Simulation summary

crystal  space group  system  functional  remark  onsite force constant Φ_ii of the gold atom along any direction [eV/Å²]
3C-SiC  F-43m  substitutional Au on the C site, defect charge of +3  DFT (PBEsol)  from a small supercell, whose images affect the defect strongly  16.0